Ta4NbC5 (R-3m) by TPSS -> density of states within about 0.2 eV of the Fermi energy 0.349 states/eV per atom
CdGeI6, two-dimensional structure by DFT (PBE) -> computed minimum direct band gap 0.306 eV